Q: What does r2SCAN on r2SCAN+rVV10 geometries give for a surface Ru atom (bonded to 3 H and 9 Ru, and to Si of the adsorbate; 0.1 Å above the adsorbate-free surface's top heavy atom) beside intact adsorbed SiH3(NMe2) on Ru(0001) fully covered with fcc-site H (θ = 0.99 nm⁻²)?
A: The Q_Bader of Ru (ground state) is 0.21 e and the atoms-in-molecules (AIM) charge on Ru with the core vacancy present and its charge counted is -0.09 e.